Computed values

Compound  Symmetry  Case  Functional  Remark  Result
CsPb2F5  I4/mmm  neutral F vacancy (2-fold site), 32-atom cell  r²SCAN  doubtful: the result may have an error that comes from the set-up or the analysis  largest local spin magnetic moment μ_spin 0.077 Bohr magnetons
V₇Fe₆  R3̄m  (101̄1)-oriented surface, 4.0 Å thin film  PET-OMat-S (machine-learned potential)  -  specific surface energy 2.8 J m⁻²
D022 TaPd₃  -  -  PBEsol  -  density of states N(E) averaged over approximately EF ± 0.4 eV 0.392 states/eV per atom
L21 NbCo₂Al  -  neutral Nb-on-Co antisite (NbCo), 32-atom cell, μi = μi(pure element)  HSE06  doubtful: it includes the strain energy of another functional's geometry  formation energy E_f 3.3 eV